Simulation summary

- monoclinic ferrocene (C$_{10}$H$_{10}$Fe), at 2 GPa: DFT-PBEsol calculated E$_g$ (direct) 2.653 eV
- tungsten ruthenium nickel silicide WRuNiSi$_3$ (R3m): DFT-r2SCAN calculated E$_g$ (direct) 0.469 eV